Relaxed structures from a DFT study of Ga on As's site at the As core of the perfect 60° dislocation in GaAs (F-43m)

They can include metastable forms and reference structures, such as a clean host or a free molecule. Learned potentials proposed many of the starting structures, and made any amorphous part.

The defect in the dipole's cell (As287Ga289, charge +2), relaxed in r2SCAN:
576
Lattice="18.9511 -19.7375 -0.8986 22.6495 19.7375 0.508 0 0 16.0337" pbc="T T T"
As 24.831 -0.43 -0.216
As 23.025 -3.705 0.02
Ga 18.372 -2.882 0.001
Ga 25.332 -2.867 0.024
Ga 23.189 -6.169 0.147
As 16.131 -3.762 0.081
Ga 11.169 -0.917 0.148
As 20.634 -16.856 0.209
Ga 23.006 -16.015 0.206
As 23.181 -13.551 0.239
As 25.604 -10.269 0.239
Ga 20.932 -9.45 0.224
As 20.882 -6.989 0.164
As 27.96 -6.922 0.216
Ga 16.3 -6.21 0.216
As 30.339 -3.438 0.196
Ga 16.122 -16.043 0.265
As 16.279 -13.589 0.321
Ga 25.542 -12.756 0.261
Ga 18.58 -12.743 0.264
As 18.628 -10.286 0.264
Ga 27.952 -9.441 0.283
As 14.062 -7.132 0.336
Ga 30.302 -5.995 0.281
Ga 14.095 -9.549 0.357
Ga 11.786 -3.439 0.362
As 11.791 -10.292 0.504
Ga 32.876 -2.74 0.497
Ga 9.51 -6.352 0.617
As 7.181 -7.015 0.714
As 9.464 -3.913 0.733
As 40.418 -0.437 0.663
As 33.5 -0.318 0.739
Ga 35.91 0.444 0.693
Ga 5.12 -2.849 0.846
As 36.459 2.868 0.836
Ga 1.183 0.447 1.048
Ga 32.139 3.968 1.008
Ga 34.445 7.035 0.956
As 5.584 -0.419 1.051
Ga 7.943 0.354 1.068
As 29.902 3.114 1.146
As 32.131 6.359 1.058
As 8.766 2.733 1.155
Ga 27.573 7.089 1.24
Ga 29.834 10.297 1.158
Ga 11.313 3.435 1.318
As 11.303 5.984 1.277
Ga 13.645 6.906 1.348
As 13.654 9.429 1.288
As 27.535 9.516 1.254
Ga 25.319 13.589 1.332
Ga 25.456 3.751 1.419
As 18.407 6.149 1.424
As 25.323 6.198 1.357
Ga 20.716 6.982 1.413
As 20.667 9.441 1.382
Ga 15.999 10.262 1.359
Ga 22.972 10.28 1.352
As 23.019 12.736 1.378
As 16.061 12.752 1.36
Ga 18.42 13.552 1.399
As 25.468 16.043 1.407
As 16.267 2.822 1.505
As 23.221 2.866 1.517
Ga 18.572 3.689 1.514
As 18.616 16.018 1.458
Ga 20.987 16.862 1.464
As 14.524 -0.529 1.709
Ga 16.758 0.39 1.713
Ga 23.636 0.427 1.747
As 21.378 -0.435 1.772
As 28.278 -0.357 1.781
As 19.537 -3.715 2.032
Ga 21.814 -2.877 1.997
As 26.611 -3.656 2.073
Ga 15.01 -2.935 2.079
Ga 28.955 -2.771 2.129
Ga 30.271 0.907 2.071
Ga 19.529 -16.02 2.223
Ga 22.034 -12.728 2.244
As 22.094 -10.264 2.232
Ga 24.423 -9.448 2.233
As 17.435 -7.016 2.228
As 24.393 -6.973 2.169
Ga 19.715 -6.171 2.162
Ga 26.721 -6.136 2.196
As 17.197 -16.886 2.258
As 19.707 -13.562 2.263
Ga 15.187 -12.745 2.342
As 29.117 -10.32 2.308
Ga 17.493 -9.466 2.274
As 31.477 -6.892 2.316
As 12.901 -4.065 2.35
As 15.212 -10.311 2.37
Ga 12.95 -6.461 2.387
Ga 10.637 -9.533 2.53
Ga 33.854 -6.125 2.459
As 34.013 -3.64 2.508
As 10.632 -7.124 2.589
Ga 36.448 -2.864 2.57
Ga 6.057 -6.218 2.743
As 36.965 -0.432 2.687
Ga 39.345 0.419 2.677
As 6.09 -3.788 2.826
Ga 8.36 -3.08 2.791
As 11.199 -0.979 2.83
Ga 32.572 0.731 2.787
Ga 35.462 3.788 2.86
As 35.541 6.212 2.941
As 33.172 3.088 2.982
As 8.832 -0.684 3.083
As 2.249 -0.409 3.055
Ga 4.612 0.459 3.092
As 5.182 2.879 3.113
Ga 7.62 3.642 3.147
Ga 30.997 7.113 3.085
As 30.965 9.518 3.142
Ga 28.763 3.909 3.168
As 7.746 6.125 3.175
As 28.718 6.317 3.228
Ga 10.126 6.892 3.254
As 24.113 9.457 3.348
Ga 12.488 10.315 3.27
Ga 26.392 10.305 3.275
As 26.414 12.739 3.318
As 12.655 2.754 3.391
As 26.602 2.917 3.429
As 14.88 6.123 3.377
As 21.887 6.163 3.421
Ga 17.213 6.968 3.415
Ga 24.166 7.009 3.365
As 17.18 9.442 3.373
Ga 19.51 10.264 3.387
As 19.57 12.729 3.401
Ga 21.897 13.564 3.394
Ga 24.418 16.894 3.438
As 19.778 2.861 3.543
Ga 15.014 3.646 3.468
Ga 22.053 3.709 3.506
As 22.088 16.023 3.459
Ga 13.165 0.342 3.568
Ga 20.191 0.42 3.745
Ga 27.051 0.501 3.734
As 17.933 -0.442 3.763
As 24.831 -0.43 3.794
As 23.025 -3.705 4.032
Ga 18.369 -2.876 4.019
Ga 25.332 -2.867 4.034
As 16.13 -3.751 4.109
As 20.635 -16.855 4.221
Ga 23.008 -16.012 4.223
As 25.606 -10.268 4.249
Ga 20.932 -9.45 4.234
As 20.883 -6.989 4.176
As 27.962 -6.921 4.225
Ga 16.289 -6.2 4.233
Ga 23.19 -6.168 4.158
As 30.34 -3.437 4.204
Ga 11.605 -3.09 4.168
Ga 16.121 -16.042 4.275
As 16.279 -13.588 4.334
As 23.182 -13.549 4.25
Ga 25.543 -12.754 4.274
Ga 18.579 -12.741 4.274
As 18.629 -10.284 4.275
Ga 27.953 -9.438 4.293
Ga 30.304 -5.994 4.29
Ga 14.088 -9.524 4.403
As 14.051 -7.106 4.419
As 11.789 -10.285 4.513
Ga 32.877 -2.74 4.506
Ga 9.478 -6.35 4.614
As 7.167 -7.035 4.719
As 9.44 -3.947 4.72
As 40.417 -0.436 4.675
As 33.5 -0.318 4.748
Ga 35.909 0.444 4.702
As 36.458 2.868 4.846
Ga 5.167 -2.841 4.88
Ga 32.138 3.972 5.017
Ga 34.443 7.042 4.965
As 5.746 -0.419 5.068
Ga 1.181 0.448 5.063
Ga 8.171 0.417 5.148
As 32.131 6.362 5.067
As 8.823 2.803 5.166
As 29.902 3.116 5.155
Ga 29.817 10.289 5.168
As 11.313 6.033 5.292
Ga 27.566 7.083 5.25
As 13.66 9.449 5.298
As 27.526 9.505 5.263
Ga 25.333 13.596 5.345
Ga 11.358 3.51 5.354
Ga 25.453 3.748 5.428
As 18.412 6.158 5.432
As 25.318 6.194 5.366
Ga 13.66 6.934 5.36
Ga 20.72 6.988 5.421
As 20.674 9.448 5.391
Ga 16.006 10.274 5.368
Ga 22.978 10.286 5.361
As 23.03 12.743 5.387
As 16.065 12.761 5.369
Ga 18.424 13.558 5.409
As 25.502 16.052 5.423
As 16.265 2.852 5.509
As 23.219 2.865 5.526
Ga 18.575 3.697 5.522
As 18.618 16.022 5.468
Ga 20.989 16.864 5.475
As 14.409 -0.512 5.613
Ga 16.666 0.409 5.686
As 21.38 -0.436 5.784
As 28.278 -0.357 5.79
Ga 23.636 0.427 5.759
As 19.533 -3.714 6.044
Ga 21.811 -2.876 6.007
As 26.612 -3.657 6.082
Ga 14.921 -2.921 6.063
Ga 28.956 -2.77 6.138
Ga 30.27 0.909 6.079
Ga 19.528 -16.018 6.232
As 22.095 -10.263 6.241
Ga 24.425 -9.448 6.243
As 17.434 -7.011 6.238
As 24.395 -6.973 6.178
Ga 19.713 -6.17 6.173
Ga 26.723 -6.137 6.206
As 17.196 -16.885 6.267
As 19.708 -13.56 6.271
Ga 22.035 -12.726 6.255
As 29.119 -10.309 6.321
Ga 17.491 -9.46 6.284
As 31.479 -6.887 6.326
As 12.701 -3.774 6.271
Ga 15.186 -12.746 6.355
As 15.214 -10.314 6.389
Ga 12.85 -6.214 6.37
Ga 10.639 -9.509 6.535
Ga 33.856 -6.122 6.469
As 34.014 -3.637 6.518
As 10.611 -7.102 6.591
Ga 36.448 -2.863 6.579
As 36.963 -0.431 6.696
Ga 39.342 0.42 6.686
Ga 6.076 -6.2 6.753
Ga 8.462 -3.071 6.803
Ga 32.57 0.732 6.796
As 6.165 -3.765 6.85
Ga 35.461 3.79 6.869
As 35.539 6.214 6.949
As 2.282 -0.409 7.046
As 33.171 3.088 6.99
As 9.088 -0.715 7.105
Ga 4.665 0.446 7.078
As 5.199 2.876 7.118
Ga 30.997 7.123 7.094
As 30.967 9.527 7.148
Ga 7.637 3.647 7.173
Ga 28.764 3.911 7.177
As 7.754 6.13 7.187
As 28.72 6.319 7.236
Ga 10.131 6.908 7.276
Ga 12.49 10.322 7.283
Ga 26.396 10.312 7.284
As 26.429 12.749 7.33
As 12.68 2.734 7.376
As 26.602 2.918 7.438
As 14.886 6.136 7.387
As 21.887 6.163 7.431
Ga 17.217 6.976 7.423
Ga 24.166 7.011 7.374
As 17.184 9.449 7.381
As 24.116 9.461 7.357
Ga 19.514 10.268 7.395
As 19.574 12.732 7.409
Ga 21.903 13.567 7.402
Ga 24.429 16.896 7.444
Ga 13.174 0.279 7.532
Ga 15.004 3.659 7.471
Ga 22.049 3.709 7.515
As 22.098 16.025 7.465
As 19.773 2.863 7.551
As 17.886 -0.436 7.739
Ga 20.157 0.417 7.735
Ga 27.053 0.502 7.743
As 24.833 -0.43 7.803
As 23.026 -3.705 8.038
Ga 18.331 -2.871 8.011
Ga 25.333 -2.867 8.042
As 16.087 -3.742 8.088
As 20.64 -16.856 8.224
Ga 23.014 -16.016 8.225
Ga 20.932 -9.449 8.242
As 20.884 -6.989 8.183
As 27.962 -6.921 8.237
Ga 16.266 -6.186 8.228
Ga 23.19 -6.168 8.166
As 30.34 -3.438 8.214
Ga 16.119 -16.043 8.284
As 16.279 -13.59 8.343
As 23.186 -13.552 8.256
Ga 25.546 -12.755 8.284
Ga 18.579 -12.739 8.282
As 18.629 -10.283 8.281
As 25.608 -10.268 8.259
Ga 27.954 -9.439 8.307
Ga 30.304 -5.994 8.3
Ga 14.062 -9.463 8.378
As 14 -7.029 8.36
Ga 11.65 -3.013 8.371
As 11.161 -0.64 8.428
As 11.783 -10.276 8.518
Ga 32.875 -2.74 8.515
Ga 9.468 -6.357 8.628
As 7.161 -7.042 8.734
As 40.426 -0.438 8.673
Ga 35.905 0.445 8.71
As 9.479 -3.972 8.754
As 33.497 -0.317 8.757
Ga 5.17 -2.849 8.885
As 36.456 2.869 8.854
Ga 32.139 3.975 9.025
Ga 34.443 7.051 8.971
As 5.725 -0.434 9.083
Ga 1.195 0.445 9.053
Ga 8.151 0.353 9.097
As 32.132 6.365 9.074
As 8.823 2.761 9.171
As 29.904 3.116 9.163
Ga 29.814 10.286 9.175
Ga 11.354 3.474 9.329
As 11.315 6.013 9.296
Ga 27.563 7.08 9.258
As 13.66 9.447 9.309
As 27.523 9.501 9.272
Ga 25.45 3.746 9.436
As 18.411 6.158 9.441
As 25.316 6.191 9.374
Ga 13.655 6.931 9.367
Ga 20.718 6.987 9.43
As 20.673 9.447 9.399
Ga 16.006 10.273 9.377
Ga 22.977 10.284 9.37
As 23.03 12.741 9.396
As 16.065 12.76 9.378
Ga 18.425 13.557 9.417
Ga 25.332 13.593 9.352
As 25.505 16.046 9.429
As 16.261 2.845 9.513
As 23.214 2.863 9.534
Ga 18.566 3.696 9.531
As 18.62 16.021 9.475
Ga 20.993 16.863 9.478
As 14.458 -0.523 9.63
Ga 16.693 0.402 9.713
As 21.365 -0.437 9.778
As 28.28 -0.356 9.798
Ga 23.624 0.425 9.759
As 19.523 -3.713 10.032
Ga 21.801 -2.877 10.006
As 26.611 -3.655 10.09
Ga 14.941 -2.922 10.085
Ga 28.956 -2.77 10.147
Ga 30.271 0.91 10.089
Ga 19.53 -16.02 10.234
As 22.096 -10.264 10.247
As 17.425 -7.01 10.228
As 24.395 -6.973 10.186
Ga 19.705 -6.168 10.171
Ga 26.722 -6.135 10.215
As 17.199 -16.891 10.271
As 19.709 -13.562 10.276
Ga 22.035 -12.727 10.259
As 29.119 -10.327 10.332
Ga 17.487 -9.458 10.285
Ga 24.425 -9.447 10.251
As 31.477 -6.893 10.336
Ga 15.179 -12.729 10.351
As 15.2 -10.288 10.365
Ga 12.869 -6.269 10.395
As 12.757 -3.856 10.356
Ga 10.636 -9.515 10.547
Ga 33.854 -6.126 10.478
As 34.012 -3.64 10.525
As 10.612 -7.113 10.603
Ga 36.446 -2.865 10.584
As 36.964 -0.433 10.699
Ga 39.344 0.416 10.684
Ga 6.07 -6.201 10.762
Ga 8.458 -3.074 10.803
Ga 32.571 0.734 10.806
As 6.16 -3.768 10.863
Ga 35.461 3.793 10.877
As 33.171 3.091 10.998
As 35.538 6.218 10.955
As 9.054 -0.71 11.149
As 2.261 -0.411 11.052
Ga 4.631 0.446 11.071
As 5.192 2.87 11.123
Ga 30.996 7.118 11.102
Ga 7.635 3.628 11.165
Ga 28.763 3.909 11.185
As 7.753 6.114 11.192
As 28.719 6.316 11.244
As 30.965 9.522 11.156
Ga 10.135 6.881 11.283
Ga 12.487 10.313 11.293
Ga 26.394 10.31 11.292
As 26.425 12.747 11.34
As 12.667 2.712 11.372
As 26.601 2.916 11.445
As 14.88 6.121 11.395
As 21.885 6.161 11.44
Ga 17.209 6.967 11.431
Ga 24.164 7.009 11.383
As 17.181 9.442 11.39
As 24.114 9.458 11.366
Ga 19.51 10.263 11.403
As 19.572 12.728 11.418
Ga 21.9 13.564 11.409
Ga 24.426 16.892 11.447
Ga 13.147 0.257 11.509
Ga 14.993 3.641 11.474
Ga 22.046 3.707 11.524
As 22.094 16.022 11.472
As 19.77 2.859 11.559
Ga 20.176 0.416 11.748
Ga 27.048 0.5 11.748
As 17.915 -0.446 11.754
As 24.827 -0.431 11.806
As 23.02 -3.705 12.04
Ga 18.36 -2.879 12.019
Ga 25.328 -2.867 12.047
As 16.124 -3.758 12.091
As 20.635 -16.857 12.23
Ga 23.008 -16.014 12.226
Ga 20.931 -9.45 12.246
As 20.88 -6.989 12.184
As 27.961 -6.923 12.243
Ga 16.287 -6.2 12.238
Ga 23.187 -6.168 12.17
As 30.34 -3.438 12.222
Ga 16.121 -16.043 12.284
As 16.279 -13.589 12.335
As 23.182 -13.551 12.262
Ga 25.544 -12.759 12.286
Ga 18.58 -12.741 12.286
As 18.628 -10.284 12.283
As 25.606 -10.271 12.265
Ga 27.953 -9.442 12.312
Ga 30.303 -5.995 12.308
Ga 14.077 -9.506 12.392
As 14.033 -7.077 12.367
Ga 11.632 -3.022 12.367
As 11.786 -10.283 12.527
Ga 32.877 -2.74 12.523
As 11.148 -0.654 12.46
Ga 9.466 -6.361 12.632
As 7.16 -7.047 12.74
As 40.411 -0.439 12.681
Ga 35.911 0.444 12.717
As 9.466 -3.976 12.765
As 33.502 -0.318 12.764
Ga 5.154 -2.852 12.888
As 36.459 2.869 12.859
Ga 32.138 3.972 13.034
Ga 34.444 7.043 12.982
As 5.667 -0.431 13.083
Ga 8.072 0.34 13.115
Ga 1.172 0.448 13.055
As 32.131 6.363 13.084
As 8.791 2.739 13.18
As 29.903 3.116 13.172
Ga 29.813 10.282 13.181
Ga 11.325 3.404 13.334
As 11.311 5.969 13.312
Ga 27.564 7.079 13.265
As 13.654 9.429 13.318
As 27.523 9.499 13.28
Ga 25.452 3.746 13.444
As 18.403 6.145 13.449
As 25.316 6.19 13.382
Ga 13.643 6.905 13.375
Ga 20.713 6.979 13.44
As 20.668 9.44 13.408
Ga 15.998 10.262 13.385
Ga 22.973 10.279 13.379
As 23.025 12.736 13.405
As 16.061 12.751 13.387
Ga 18.42 13.551 13.424
Ga 25.327 13.59 13.36
As 25.492 16.042 13.437
As 16.25 2.819 13.52
As 23.217 2.862 13.542
Ga 18.561 3.682 13.542
As 18.613 16.017 13.482
Ga 20.984 16.86 13.483
As 14.467 -0.547 13.64
Ga 16.711 0.379 13.719
As 21.377 -0.438 13.79
As 28.277 -0.357 13.805
Ga 23.634 0.424 13.77
As 19.535 -3.716 14.047
Ga 21.812 -2.879 14.018
As 26.609 -3.656 14.096
Ga 15 -2.935 14.088
Ga 30.27 0.908 14.093
Ga 19.529 -16.02 14.244
As 17.437 -7.017 14.241
As 24.391 -6.973 14.192
Ga 19.715 -6.172 14.182
Ga 26.72 -6.136 14.221
Ga 28.954 -2.77 14.154
As 17.196 -16.884 14.279
As 19.707 -13.562 14.285
Ga 22.033 -12.728 14.267
As 22.092 -10.264 14.255
As 29.117 -10.327 14.335
Ga 17.496 -9.467 14.294
Ga 24.422 -9.448 14.256
As 31.476 -6.894 14.343
As 12.815 -3.915 14.293
Ga 15.19 -12.757 14.356
As 15.219 -10.325 14.37
Ga 12.896 -6.359 14.4
Ga 33.853 -6.127 14.485
As 34.013 -3.64 14.534
Ga 10.642 -9.53 14.559
As 10.614 -7.118 14.608
Ga 36.448 -2.864 14.594
As 36.966 -0.432 14.711
Ga 39.346 0.419 14.699
Ga 6.065 -6.208 14.764
Ga 8.42 -3.053 14.784
Ga 32.571 0.73 14.812
As 6.139 -3.78 14.87
Ga 35.462 3.786 14.884
As 33.172 3.087 15.006
As 35.541 6.211 14.963
As 2.226 -0.412 15.057
Ga 4.579 0.459 15.063
As 5.18 2.874 15.129
Ga 30.998 7.116 15.112
As 8.934 -0.7 15.17
Ga 7.623 3.633 15.17
Ga 28.764 3.909 15.194
As 7.747 6.117 15.199
As 30.967 9.522 15.164
As 28.719 6.318 15.252
Ga 10.128 6.881 15.279
Ga 12.486 10.311 15.298
Ga 26.393 10.307 15.299
As 26.421 12.741 15.349
As 12.624 2.598 15.418
As 14.858 6.075 15.404
As 21.886 6.16 15.448
Ga 17.196 6.939 15.44
Ga 24.165 7.008 15.391
As 17.168 9.422 15.398
As 24.113 9.456 15.375
Ga 19.501 10.251 15.411
As 19.562 12.719 15.425
Ga 21.89 13.558 15.416
Ga 24.404 16.89 15.449
As 26.602 2.917 15.454
Ga 14.983 3.576 15.496
Ga 22.05 3.706 15.531
As 22.078 16.017 15.478
Ga 13.314 0.142 15.64
As 19.774 2.856 15.567
As 17.926 -0.449 15.767
Ga 20.187 0.413 15.758
Ga 27.052 0.501 15.758
